{"compound": "Cs4Cl3Br", "space_group": "I4/mmm", "method": "PBEsol", "mean electron mass [m_e]": 0.39}
{"compound": "Li3Ba2TaN4", "space_group": "C2/c", "method": "r²SCAN", "mean electron mass [m_e]": 0.96}
{"compound": "InGaSe2", "space_group": "Pmma", "system": "sheet, 1 layer", "method": "HSE06+D3", "mean electron mass [m_e]": 0.17}
{"compound": "Al2GeSe", "space_group": "I-42d", "method": "r2SCAN+rVV10", "mean electron mass [m_e]": 0.33}
{"compound": "Cs2AgAuF6", "space_group": "I4/mmm", "method": "r²SCAN", "mean electron mass [m_e]": 0.63}
{"compound": "Tl2CdGeS4", "space_group": "I-42m", "method": "MGGAC", "mean electron mass [m_e]": 0.41}
{"compound": "Pb3Zr2SnO9", "space_group": "Cm", "method": "r²SCAN", "mean electron mass [m_e]": 0.37}
{"compound": "KLiZnTe2", "space_group": "C2/m", "method": "r²SCAN", "mean electron mass [m_e]": 0.21}
{"compound": "Be2Zn2TeS3", "space_group": "Cm", "method": "PBEsol", "remark": "doubtful", "mean electron mass [m_e]": 0.40}
{"compound": "Na2Pb2S3", "space_group": "C2/m", "method": "GAM", "mean electron mass [m_e]": 0.51}
{"compound": "RaMgPH", "space_group": "P3m1", "method": "r²SCAN", "mean electron mass [m_e]": 0.38}
{"compound": "KBiSSe", "space_group": "R3m", "method": "PBEsol", "mean electron mass [m_e]": 0.20}
{"compound": "BeZnTe2", "space_group": "Pna21", "method": "HSE12", "remark": "doubtful", "mean electron mass [m_e]": 0.35}
{"compound": "Al6PAs5", "space_group": "Cm", "method": "PBEsol", "remark": "doubtful", "mean electron mass [m_e]": 0.31}
{"compound": "Mg3S2Se", "space_group": "Cm", "method": "HSEsol", "mean electron mass [m_e]": 0.24}
{"compound": "Sc3Ag3Te2Se4", "space_group": "C2/m", "method": "LAK", "remark": "doubtful", "mean electron mass [m_e]": 0.66}